Relaxed structures from a DFT study of these cases:
- Sr5Sn4O13 (Cmc21)
- Ruddlesden-Popper Sr5Sn4O13; stress-free
- perovskite SrSnO3; stress-free
- rock-salt SrO; stress-free

They can include metastable forms, forms that only their symmetry keeps from distorting, and reference structures, such as a clean host or a free molecule. Many lattices were held, and may come from another functional. Learned potentials proposed many of the starting structures, and made any amorphous part.

A crystal, started in the Ruddlesden–Popper n = 4 structure (Sr5Sn4O13), loosely relaxed in PBEsol with the lattice free:
{"group": "C2/c", "cell": {"a": 36.759, "b": 5.745, "c": 5.723, "beta": 90.16}, "sites": [["O", "4e", 0, 0.1792, 0.75], ["O", "8f", 0.0468, 0.4688, 0.476], ["O", "8f", 0.063, 0.0337, 0.0415], ["O", "8f", 0.1098, 0.3214, 0.7414], ["O", "8f", 0.1564, 0.0336, 0.0426], ["O", "8f", 0.172, 0.4669, 0.4765], ["O", "8f", 0.2202, 0.1942, 0.7716], ["Sn", "8f", 0.0549, 0.2505, 0.7592], ["Sn", "8f", 0.165, 0.2508, 0.7591], ["Sr", "4e", 0, 0.2522, 0.25], ["Sr", "8f", 0.1094, 0.2451, 0.288], ["Sr", "8f", 0.215, 0.2398, 0.2348]]}

A crystal, started in the Ruddlesden–Popper n = 4 structure (Sr5Sn4O13), relaxed in PBEsol with the lattice free:
{"group": "Cmc2_1", "cell": {"a": 36.758, "b": 5.727, "c": 5.739}, "sites": [["O", "4a", 0, 0.176, 0.983], ["O", "8b", 0.0464, 0.4636, 0.2869], ["O", "8b", 0.0634, 0.0362, 0.7155], ["O", "8b", 0.1098, 0.3224, 0.0185], ["O", "8b", 0.1564, 0.0345, 0.7169], ["O", "8b", 0.1721, 0.465, 0.2855], ["O", "8b", 0.2202, 0.1943, 0.9868], ["Sn", "8b", 0.0549, 0.2499, 0.0011], ["Sn", "8b", 0.165, 0.2509, 0.0013], ["Sr", "4a", 0, 0.2567, 0.5335], ["Sr", "8b", 0.1095, 0.244, 0.4691], ["Sr", "8b", 0.2152, 0.241, 0.5299]]}

A crystal, started in the Ruddlesden–Popper n = 4 structure (Sr5Sn4O13), relaxed in r2SCAN+rVV10 with the lattice free:
{"group": "Cmc2_1", "cell": {"a": 36.8, "b": 5.724, "c": 5.712}, "sites": [["O", "4a", 0, 0.3171, 0.9884], ["O", "8b", 0.0472, 0.0333, 0.2847], ["O", "8b", 0.0624, 0.4668, 0.7186], ["O", "8b", 0.1096, 0.1852, 0.0135], ["O", "8b", 0.1571, 0.4704, 0.7215], ["O", "8b", 0.1708, 0.0301, 0.281], ["O", "8b", 0.22, 0.2991, 0.9919], ["Sn", "8b", 0.0548, 0.2502, 0.0016], ["Sn", "8b", 0.1647, 0.2491, 0.0011], ["Sr", "4a", 0, 0.2452, 0.5277], ["Sr", "8b", 0.1093, 0.2538, 0.4765], ["Sr", "8b", 0.2149, 0.2584, 0.5213]]}

A crystal, started in the Ruddlesden–Popper n = 4 structure (Sr5Sn4O13), relaxed in LDA with the lattice free:
{"group": "Cmc2_1", "cell": {"a": 36.42, "b": 5.671, "c": 5.681}, "sites": [["O", "4a", 0, 0.1755, 0.9832], ["O", "8b", 0.0463, 0.4633, 0.2872], ["O", "8b", 0.0634, 0.0364, 0.7153], ["O", "8b", 0.1098, 0.3228, 0.0183], ["O", "8b", 0.1564, 0.0343, 0.717], ["O", "8b", 0.1721, 0.4649, 0.2856], ["O", "8b", 0.2203, 0.1943, 0.9869], ["Sn", "8b", 0.0549, 0.2499, 0.0011], ["Sn", "8b", 0.165, 0.2509, 0.0012], ["Sr", "4a", 0, 0.2569, 0.5342], ["Sr", "8b", 0.1095, 0.2438, 0.4686], ["Sr", "8b", 0.2153, 0.2414, 0.5298]]}

A crystal, started in the Ruddlesden–Popper n = 4 structure (Sr5Sn4O13), loosely relaxed in PBEsol with the lattice free:
{"group": "Cc", "cell": {"a": 36.74, "b": 5.746, "c": 5.725, "beta": 90.53}, "sites": [["O", "4a", 0.0308, 0.3043, 0.4882], ["O", "4a", 0.0792, 0.0282, 0.7804], ["O", "4a", 0.0941, 0.4743, 0.227], ["O", "4a", 0.1413, 0.1805, 0.4963], ["O", "4a", 0.188, 0.4674, 0.78], ["O", "4a", 0.2043, 0.035, 0.2133], ["O", "4a", 0.2511, 0.3232, 0.5191], ["O", "4a", 0.2974, 0.036, 0.2186], ["O", "4a", 0.3143, 0.4642, 0.7907], ["O", "4a", 0.3608, 0.1779, 0.4911], ["O", "4a", 0.4076, 0.4669, 0.7941], ["O", "4a", 0.423, 0.0328, 0.2295], ["O", "4a", 0.4713, 0.3051, 0.5264], ["Sn", "4a", 0.086, 0.2494, 0.5042], ["Sn", "4a", 0.1961, 0.2507, 0.4965], ["Sn", "4a", 0.306, 0.25, 0.5048], ["Sn", "4a", 0.4161, 0.2489, 0.5115], ["Sr", "4a", 0.0362, 0.2607, 0.0216], ["Sr", "4a", 0.1416, 0.2518, 0.0056], ["Sr", "4a", 0.251, 0.2441, 0.9706], ["Sr", "4a", 0.3605, 0.2554, 0.0385], ["Sr", "4a", 0.4661, 0.2605, 0.9897]]}

A crystal, started in the Ruddlesden–Popper n = 4 structure (Sr5Sn4O13), loosely relaxed in PBEsol with the lattice free:
{"group": "Aem2", "cell": {"a": 5.717, "b": 36.903, "c": 5.734}, "sites": [["O", "4c", 0.1765, 0.25, 0.7318], ["O", "8d", 0.0369, 0.1869, 0.4634], ["O", "8d", 0.0376, 0.0927, 0.4622], ["O", "8d", 0.2089, 0.0301, 0.736], ["O", "8d", 0.3194, 0.1406, 0.7663], ["O", "8d", 0.458, 0.0794, 0.0408], ["O", "8d", 0.463, 0.2036, 0.0361], ["Sn", "8d", 0.2496, 0.1953, 0.7497], ["Sn", "8d", 0.2535, 0.0854, 0.7497], ["Sr", "4c", 0.257, 0.25, 0.2822], ["Sr", "8d", 0.2349, 0.0351, 0.2761], ["Sr", "8d", 0.2443, 0.1406, 0.2177]]}
